According to r2SCAN, a Ge dangling bond bonded to two Si atoms and one Ge atom near the interface between SiO₂ and fully relaxed Si₀.₅Ge₀.₅(001) (0.5 Å into the Si0.5Ge0.5 from interface 2, total charge +1, reaction: Ge-H + H on an anion → bare Ge + H2) (remark: one path at one site in one model; the same calculation in HSE06 missed its lab check) has a ΔE of the initial state vs. lone neutral DB, free H₂ and one hole at E_VBM(Si₀.₅Ge₀.₅) of 0.40 eV, a transition-state energy relative to an isolated neutral dangling bond, gas-phase H₂ and a hole at the valence-band maximum of Si₀.₅Ge₀.₅ of 0.74 eV and an energy of the reaction end point, taking the isolated charge-neutral dangling bond plus H₂(g) plus a hole at the Si₀.₅Ge₀.₅ VBM as zero of 0.45 eV.